BLYP+U predicts that AlVO$_{4}$ (F$\bar{4}$3m) (-2% isotropic strain within the (001) plane) has a frequency of the lowest Γ-point optical mode (negative values denote imaginary frequencies) of -57.41 cm-1.

evGW0@r2SCAN gives Al2S3 (Pbcn) (on the lattice of Ga2S3) a computed minimum direct energy gap of 4.026 eV. When unstrained Al2S3 (P61) is measured, the band gap is 4.1 eV.

rev-vdW-DF2 gives Ti$_{2}$Rh (I4/mmm) (-3% [001] uniaxial strain) a D(E) averaged from about 0.2 eV below to about 0.2 eV above E$_{F}$ of 0.514 states/eV per atom, a Fermi-surface average of v$_{F}$ of 3.892 10⁵ m/s, an E$_{strain}$ of 7.945 meV per atom and a σ (uniaxial, tension positive) of -5.679 GPa.

HSEsol predicts that In$_{6}$LuScO$_{2}$ (Fm$\bar{3}$m) has a D(E) averaged from about 0.2 eV below to about 0.2 eV above E$_{F}$ of 0.610 states/eV per atom.